Q: What does GGA-PBE give for ordered Ta0.5Nb0.5WSe4 [Cmmm, no. 65]?
A: The mean density of states in a window of roughly ±0.4 eV centred on EF is 0.479 states/eV per atom.